Calculated properties

When LuInSe2 [R3m, #160] (-1% biaxial strain in the (0001) plane) is calculated with PET-MAD-S 1.6 (machine-learned potential) (remark: without LO-TO splitting), the highest zone-center phonon frequency is 167 cm-1.
We ran HSEsol+SOC on Hf2MoAl3 [R-3m, #166] and found that its calculated band gap is 0.00 eV.
When Sn2AsS [R-3m] (-3.6% uniaxial strain along [11-20]) is calculated with PBEsol, the volume is 23.1 Å³/atom.
When NbAuAl [P-6m2] is calculated with r2SCAN+rVV10, the density of states within about 0.2 eV of the Fermi level is 0.595 states/eV per atom, the mean Fermi velocity is 2.927 10⁵ m/s, the Drude plasma energy (mean over directions) is 3.093 eV, the Drude plasma energy (in the basal plane) is 3.219 eV, the Drude plasma energy (along c) is 2.826 eV and the resistivity times mean free path, ρλ (mean over directions) is 16.48 10⁻¹⁶ Ω m².
We ran rMS-RPBEl on LaRu2Ga2 [I4/mmm, #139] and found that its volume is 18.8 Å³/atom.
When VRu5 [Cmmm, #65] is calculated with MACE-MPA-0 (machine-learned potential), the bulk modulus is 285 GPa.
We ran BEEF-vdW on V2Cr3 [I4/mmm, #139] and found that its calculated band gap is 0.00 eV.
We ran rSCAN on PtCoSi2 [P21, #4] and found that its density of states within about 0.2 eV of the Fermi level is 0.367 states/eV per atom.
We ran r2SCAN+D3(BJ) on Te2Se [P63mc] (at 3 GPa) and found that its volume is 28.0 Å³/atom.
We ran r2SCAN on LaLuScCd3 [I4/mmm] (on the lattice of LaLuScAg3) and found that its density of states within about 0.4 eV of the Fermi level is 0.849 states/eV per atom.
When BaHgGa2Al [I-4m2, #119] (on the lattice of BaZnGa2Al) is calculated with r2SCAN, the density of states within about 0.2 eV of the Fermi level is 0.260 states/eV per atom.
When CuCd2GaSe4 [I-4, #82] is calculated with PBEsol (remark: doubtful: the gap is so narrow that the bands may be crossed or inverted), the calculated smallest direct gap is 0.077 eV.